Computed values

When SrScSn in P4/nmm is calculated with r²SCAN, the E_form is -0.68 eV per atom.
When TiWO3 in C2/m is calculated with LDA (remark: doubtful: it includes the strain energy of another functional's geometry), the E_form is -2.63 eV per atom.
When K2PdCd2Cl8 in C2/m is calculated with optB88-vdW (remark: doubtful: it includes the strain energy of another functional's geometry), the E_form is -1.42 eV per atom.
We ran SCAN on Ga6PAs5 in Cm (remark: doubtful: it includes the strain energy of another functional's geometry) and found that its E_form is -0.39 eV per atom.
We ran HSE06 on ScIrO4 in P2_1/c (remark: doubtful: it includes the strain energy of another functional's geometry) and found that its E_form is -1.82 eV per atom.
We ran PBEsol on Cu4I3Cl in P-43m and found that its E_form is -0.29 eV per atom.
When CaAuBi2 in I4/mmm is calculated with PBEsol, the E_form is -0.49 eV per atom.
When Ti2WMn3 in P4/mmm is calculated with PBEsol, the E_form is -0.27 eV per atom.
When Cs2ZnCl5 in P4/mmm is calculated with PBEsol, the E_form is -1.40 eV per atom.
When TaMoSe4 in Cm is calculated with r²SCAN+SOC (remark: doubtful: it includes the strain energy of another functional's geometry), the E_form is -0.84 eV per atom.
We ran HSE06 on Hf2CrRh in P4/mmm (remark: doubtful: it includes the strain energy of another functional's geometry) and found that its E_form is -0.40 eV per atom.
We ran r²SCAN on Ba6Au3Sb2As in Immm and found that its E_form is -1.12 eV per atom.